BaIn [Cmcm], (0 0 1) surface, film thickness 11.0 Å; mTASK; work function Φ: 1.63 eV
Nb2Pd9Sb [P4/mmm], point defect V_{Nb}⁰, 24-atom cell, chemical potentials of the pure elements; PET-MAD-S 1.6 (machine-learned potential); ΔE_f: 0.71 eV
Cd2GeAs4 [Pnma], point defect Sb_{Ge}, 1 out of 4; r²SCAN; calculated highest occupied to lowest unoccupied eigenvalue gap: 0.000 eV
Ti13Si3 [Pmm2], neutral Ti vacancy (site 7 of 9), 32-atom cell; r²SCAN; density of states within about 0.4 eV of the Fermi energy: 1.030 states/eV per atom
V2W [P-3m1], (10-10) surface, film thickness 7.3 Å; v2-sregTM; work function Φ: 4.01 eV
La2RhPtP2 [P-6m2], (11-20) surface, film thickness 8.3 Å; GAM; density of states within about 0.2 eV of the Fermi energy: 0.631 states/eV per atom
VMoNi8 [P4/m]; OFR2; density of states within about 0.4 eV of the Fermi energy: 1.211 states/eV per atom
Ca5Ge3 [I4/mcm], point defect Sb_{Ge} (8-fold site), 1 out of 12; AM05 (remark: doubtful: it includes the strain energy of another functional's geometry); substitutional energy: -1.34 eV
Cs2UO4 [I4/mmm], (100) surface, 10.9 Å film; r²SCAN+D3(BJ)-ATM; specific surface energy: 0.62 J m⁻²
RbY2TlS4 [P-6m2], (11-20) surface, film thickness 6.0 Å; r²SCAN; specific surface energy: 0.73 J m⁻²
Mg4PdAl, (100)-oriented film, around 10 angstroms thick, outermost magnesium swapped out for cadmium; r²SCAN; work function Φ: 4.14 eV
HfRhAs, (10-10)-oriented film, thickness ≈ 11 Å, indices referred to the ordered cell; r²SCAN; work function Φ: 3.68 eV
Ti2BN [Cmcm], (100) surface, 7.8 Å film; HSE12s; density of states within about 0.2 eV of the Fermi energy: 0.345 states/eV per atom
Ni2C [I4/mcm]; DFT-LDA; calculated energy gap: 0.00 eV
CdZn2SeTe2 [I-4m2]; GGA-PBEsol; calculated energy gap: 0.76 eV
CaPd2Au4 [I4/mmm], point defect Zn_{Pd}, 1 out of 8; GGA-PBEsol; density of states within about 0.4 eV of the Fermi energy: 0.323 states/eV per atom
HfMoGe [Pnma], (1 0 0) surface, film thickness 3.5 Å; HSE; calculated energy gap: 0.00 eV
InSeO3F [P-1]; r²SCAN; calculated direct band gap: 4.305 eV
LaRh2PtB [P2/m]; GGA-PBEsol; density of states within about 0.4 eV of the Fermi energy: 0.239 states/eV per atom
YPt2B2C [I4/mmm], neutral C vacancy, 30-atom cell, from the pure elements; DFT-LDA (remark: doubtful: it includes the strain energy of another functional's geometry); ΔE_f: 1.25 eV
IrNiSi [F-43m], (1 1 0) surface, film thickness 15.4 Å; BLYP; density of states within about 0.2 eV of the Fermi energy: 0.541 states/eV per atom
MgBi2F12 [P-1], sheet, 1 layer; r²SCAN+D3(BJ); calculated direct band gap: 3.514 eV
Sc4In3N7 [R3], C substituting for N (site 2 of 3), 1 in 14; optB88-vdW (remark: doubtful: it includes the strain energy of another functional's geometry); substitutional energy: 3.65 eV
NbCo2Te3 [P21/m], sheet, 2 layers; rVV10; work function Φ: 4.58 eV
CeNbO4 [I4_1/a]; TASK; maximum spin magnetic moment on a single atom: 0.959 Bohr magnetons
Rb3AuSn4 [Pmmn], (100) surface, 10.6 Å film; r²SCAN; calculated direct band gap: 0.181 eV
PtTa2Se6 [C2/m]; rVV10; calculated energy gap: 0.00 eV
MgTl2Cl4 [C2/m], point defect O_{Cl} (2-fold site), dopant: O, 12.5%; TPSS; net spin magnetization integrated over the cell: 1 Bohr magnetons; maximum spin magnetic moment on a single atom: 0.694 Bohr magnetons
PtIn5 [I4/mcm], (100) surface, 7.0 Å film; r²SCAN; specific surface energy: 0.57 J m⁻²
TiVN [P3m1], (11-20) surface, 8.7 Å film; optB88-vdW; work function Φ: 3.01 eV
Ti5WRu6 [Immm], (0 0 1) surface, film thickness 12.9 Å; HSE (remark: doubtful: it includes the strain energy of another functional's geometry); specific surface energy: 2.65 J m⁻²
ordered Hf0.8Zr0.2S2 [C2/m]; PET-OMat-S+D3(BJ) (machine-learned potential); G_Hill: 28.87 GPa; polycrystalline Young's modulus (Hill): 70.48 GPa; ν (Hill average): 0.221